Computed values

transition-state theory on rev-vdW-DF2//r2SCAN+rVV10 run on amorphous SiO2 with 4.1 OH per nm², tricarbonyl(cycloheptatriene)molybdenum adsorbed on a full inhibitor layer of butylphosphonic acid (bound by BuPO3H2 + OH* → PC4H10O3* + H2O; 3.4 per nm²), 1.45 nm² cell (remark: not checked against measurements; one patch of a glass that a learned potential made; the slab has a lower form; with estimated vibrations) finished: log10(k_des/s⁻¹) for molecular desorption at 150 °C = 12.4
transition-state theory on rev-vdW-DF2//r2SCAN+rVV10 run on amorphous Al₂O₃ film surface with an areal OH density of 7.2/nm², bis(ethylbenzene)molybdenum adsorbed on a full inhibitor layer of ethanol (bound by EtOH + OH* → C2H5O* + H2O; 5.4 per nm²), cell footprint 1.11 nm² (remark: not checked against measurements; crowded by its periodic images; one patch of a glass that a learned potential made; the slab has a lower form; with estimated vibrations) finished: log10(k_des/s⁻¹) for molecular desorption at 150 °C = 11.9
transition-state theory on ωB97M-V//r2SCAN+rVV10 run on Si(100) (2×1) reconstructed surface with every dimer atom capped by one H, aniline adsorbed, cell footprint 1.18 nm² (remark: not checked against measurements) finished: log10(k_des/s⁻¹) for molecular desorption at 150 °C = 11.9, log10(k_des/s⁻¹) for molecular desorption at 250 °C = 12.7
transition-state theory on rev-vdW-DF2//r2SCAN+rVV10 run on amorphous Si₃N₄ film surface with NH₂ and NH site densities of 4.3 and 4.3 nm⁻², respectively, (cyclopentadienyl)trimethoxohafnium adsorbed, cell footprint 1.16 nm² (remark: not checked against measurements; one patch of a glass that a learned potential made; the slab has a lower form) finished: log10(k_des/s⁻¹) for molecular desorption at 150 °C = 11.9
transition-state theory on rev-vdW-DF2//r2SCAN+rVV10 run on clean (100) surface of TiN, bis(ethylbenzene)molybdenum adsorbed on a full inhibitor layer of acetylacetone (enol) (bound by Hacac → C5H7O2* + ½ H2; 3.4 per nm²), less one molecule per cell,, cell footprint 1.78 nm² (remark: not checked against measurements; its electronic state is in doubt; with estimated vibrations) finished: log10(k_des/s⁻¹) for molecular desorption at 150 °C = 12.4
transition-state theory on r2SCAN+rVV10 run on Cu (111), bare, HfCl4 adsorbed on a full inhibitor layer of trichloro(propyl)silane (bound by Si(nPr)Cl3 → SiC3H7Cl2* + Cl*; 2.0 per nm²), cell footprint 1.48 nm² (remark: not checked against measurements; the adsorbed precursor has a lower state, perhaps behind a barrier; with estimated vibrations) finished: log10(k_des/s⁻¹) for molecular desorption at 150 °C = 12.4
transition-state theory on HSE06-D3(BJ)//r2SCAN+rVV10 run on amorphous HfO₂ film surface with an areal OH density of 6.7/nm², tetrakis(ethylmethylamido)hafnium adsorbed on a full inhibitor layer of trimethoxy(propyl)silane (bound by Si(nPr)(OMe)3 + H* → SiC5H13O2* + CH4O; 2.5 per nm²), cell footprint 1.19 nm² (remark: not checked against measurements; one patch of a glass that a learned potential made; with estimated vibrations) finished: log10(k_des/s⁻¹) for molecular desorption at 150 °C = 12.3
transition-state theory on optB88-vdW//r2SCAN+rVV10 run on W (110), bare, Mo(CO)6 adsorbed on a full inhibitor layer of butyltrihydroxysilane (bound by Si(nBu)(OH)3 → SiC4H11O3* + ½ H2; 5.4 per nm²), cell footprint 1.48 nm² (remark: not checked against measurements; with estimated vibrations) finished: log10(k_des/s⁻¹) for molecular desorption at 150 °C = 11.0, log10(k_des/s⁻¹) for molecular desorption at 250 °C = 12.1, log10(k_des/s⁻¹) for molecular desorption at 350 °C = 12.7
transition-state theory on r2SCAN+rVV10 run on bare Ru(0001), (cyclopentadienyl)tris(dimethylamido)hafnium adsorbed on a full inhibitor layer of hexanethiol (bound by HexSH → C6H13S* + ½ H2; 5.7 per nm²), less one molecule per cell,, 1.57 nm² cell (remark: not checked against measurements; with estimated vibrations) finished: log10(k_des/s⁻¹) for molecular desorption at 150 °C = 11.9
transition-state theory on HSE06-D3(BJ)//r2SCAN+rVV10 run on hydroxylated m-ZrO₂(1̄11) slab carrying 4.5 bridging OH per nm², HfCl4 adsorbed on a full inhibitor layer of acetylacetone (enol) (bound by Hacac + OH* → C5H7O2* + H2O; 3.0 per nm²), cell footprint 1.33 nm² (remark: not checked against measurements; the adsorbed precursor has a lower state, perhaps behind a barrier; with estimated vibrations) finished: log10(k_des/s⁻¹) for molecular desorption at 150 °C = 12.0, log10(k_des/s⁻¹) for molecular desorption at 250 °C = 12.8
transition-state theory on r2SCAN+rVV10 run on fully OH-covered 4H-SiC(0001) with one OH on each top Si site, tricarbonyl(trimethylenemethane)ruthenium adsorbed, cell footprint 0.98 nm² (remark: not checked against measurements; on the hexagonally stacked one of this polytype's two terraces) finished: log10(k_des/s⁻¹) for molecular desorption at 150 °C = 12.3
transition-state theory on HSE06-D3(BJ)//r2SCAN+rVV10 run on Cu2O(100) with 5.6 bridging OH per nm² (a model of copper's native oxide), H2 adsorbed on a full inhibitor layer of 3-hexyne (bound by hexyne + H* → C6H11*; 2.8 per nm²), 1.43 nm² cell (remark: r2SCAN+rVV10 missed its lab check on layers' densities and losses) finished: log10(k_des/s⁻¹) for molecular desorption at 450 °C = 13.1